Simulation summary

Calculations on a polar o-phase (Pca21) HfO2 (110) film with 8 layers of metal ions and vacuum on both sides (polar axis along c, 1 O per surface replaced by 2 Cl each, per 36 Å² cell) with r2SCAN+rVV10 (remark: not checked against measurements) yield a percentage change from bulk in the separation of cation layers 1 and 2 (labelled from the surface inwards, mean of upper and lower faces) of -4.1 %, a percentage change from bulk in the separation of cation layers 2 and 3 (labelled from the surface inwards, mean of upper and lower faces) of 1.5 %, a percentage change from bulk in the separation of cation layers 3 and 4 (labelled from the surface inwards, mean of upper and lower faces) of -0.2 % and a percentage change from bulk in the separation of cation layers 4 and 5 (labelled from the surface inwards, mean of upper and lower faces) of 0.1 %. Calculations on a polar o-phase (Pca21) Hf0.5Zr0.5O2 (101) film with 8 layers of metal ions and vacuum on both sides (polar axis c, Hf and Zr in alternate planes, at -1.5% biaxial strain, with 1 × (OH⁻ added on the positive face and H⁺ added on the negative face) per 36 Å² cell) with r2SCAN+rVV10 (remark: not checked against measurements) yield a deviation of the cation interplanar spacing d_1,2 from its bulk value (planes indexed from the surface with positive polarization charge) of -8.7 %, a deviation of the cation interplanar spacing d_2,3 from its bulk value (planes indexed from the surface with positive polarization charge) of -0.1 %, a deviation of the cation interplanar spacing d_3,4 from its bulk value (planes indexed from the surface with positive polarization charge) of 0.0 %, a deviation of the cation interplanar spacing d_4,5 from its bulk value (planes indexed from the surface with positive polarization charge) of 0.2 %, a deviation of the cation interplanar spacing d_5,6 from its bulk value (planes indexed from the surface with positive polarization charge) of -1.7 % and a deviation of the cation interplanar spacing d_6,7 from its bulk value (planes indexed from the surface with positive polarization charge) of 4.3 %. With r2SCAN+rVV10, we obtain for a polar o-phase (Pca21) ZrO2 (001) film with 6 layers of metal ions and vacuum on both sides (polar axis along c, uptake of 4 H2O per face per 27 Å² cell, face polarity as cut) (remark: not checked against measurements; the film left that phase as it relaxed, and what it became depends on the search) a deviation of the cation interplanar spacing d_1,2 from its bulk value (planes indexed from the surface with positive polarization charge) of 8.9 %, a deviation of the cation interplanar spacing d_2,3 from its bulk value (planes indexed from the surface with positive polarization charge) of -7.0 %, a deviation of the cation interplanar spacing d_3,4 from its bulk value (planes indexed from the surface with positive polarization charge) of 10.4 %, a deviation of the cation interplanar spacing d_4,5 from its bulk value (planes indexed from the surface with positive polarization charge) of -7.0 % and a deviation of the cation interplanar spacing d_5,6 from its bulk value (planes indexed from the surface with positive polarization charge) of 9.3 %.